First-principles data

We ran DFT (PBE) on the (100) surface of FeSeS (space group Pmn21) (6.9 Å film) (remark: doubtful) and found that its work function φ is 4.9 eV.
When a neutral Te vacancy (site 2 of 6) in BiSb3Te6 (space group Cm, no. 8) (supercell size: 30 atoms, reference: pure elements) is calculated with PET-MAD-S 1.6 (machine-learned potential) (remark: doubtful: it includes the strain energy of another functional's geometry), the E_f is 1.2 eV.
When a neutral Ga vacancy (site 2 of 3) in AlGa3N4 (space group Cm, no. 8) (32 atoms/cell) is calculated with DFT (PBEsol), the average outward breathing displacement of the defect's nearest neighbours is 0.186 Å and the maximum host-atom displacement Δr_max is 0.223 Å.
When WRuN (space group P4/nmm) is calculated with DFT (r2SCAN), the density of states within about 0.2 eV of the Fermi energy is 0.684 states/eV per atom.
When a neutral Al vacancy in AlScY2N4 (space group P2/m, no. 10) (supercell size: 32 atoms, reference: pure elements) is calculated with SevenNet-0 (machine-learned potential), the E_f is 5.9 eV.
We ran WC on Sn3Si3N8 (space group Pm, no. 6) and found that its computed largest gap near E_F is 1.551 eV and its computed energy separation between the highest filled and lowest empty states is 1.551 eV.
We ran DFT (PBE) on the (010) face of Pt2GeSi (space group P21/m, no. 11) (3.7 Å thin film) and found that its work function φ is 4.9 eV.
When a nanosheet of CdI2-type HfSe2 (2-layer slab) is calculated with PBE+D3(BJ), the E_vac − E_VBM is 5.4 eV.
We ran r2SCAN+D3(BJ) on Mg3I5Cl (space group P31m, no. 157) and found that its ρ is 4.183 g/cm3, its mean nearest-neighbor separation is 2.744 Å, its cell length a is 7.041 Å, its c-axis length is 6.869 Å, its mean nearest-neighbour (NN) distance of iodine for a coordination number of 3 is 2.908 Å and its mean nearest-neighbour (NN) distance of chlorine for a coordination number of 3 is 2.564 Å.
When the (110) face of SnSeS (space group Imma, no. 74) (10.6 Å thin film) is calculated with DFT (PBEsol), the E_vac − E_CBM is 5.3 eV.
We ran DFT (PBEsol) on a (0001)-cut slab of La (thickness of about 9 Å, with substitution of the outermost La by Sc) and found that its work function φ is 3.4 eV.
When Fe5Co2Ni3 (space group P2/m) is calculated with PET-OMat-S (machine-learned potential), the cell volume per atom is 11 A^3/atom.